Crystal, System, Theory, Remark, Result
"V_O defect in amorphous In-Si oxide, In/Si = 5/1", "Fermi energy at EC, chemical potential set by ½O2", HISS, "a learned potential made the glass; not checked against measurements; some of its traps are shallow in r2SCAN, and may ionise in a larger cell", formation energy spread (1σ) over sites at charge 0 0.69 eV
"H_i defect in amorphous Ga-Sn oxide, cation ratio Ga:Sn = 1:1", "Fermi energy at EC, chemical potential set by ½H2", r2SCAN meta-GGA, a learned potential made the glass; not checked against measurements, formation energy spread (1σ) over sites at charge +1 0.17 eV; standard deviation of E_form across sites for q = -1 (only the hydride included at q = -1) 0.36 eV
Cl interstitial in amorphous In-Ga-Zn-O (In:Ga:Zn = 1:1:2), "Fermi energy at EC, chemical potential set by ½Cl2", DD-PBE0, a learned potential made the glass; not checked against measurements, formation energy spread (1σ) over sites at charge -1 0.36 eV